Computed values

DFT (r2SCAN) run on orthorhombic PdCrO₄(0 1 0) surface (Cmmm), 9.5 Å thick layer finished: electron work function = 6.5 eV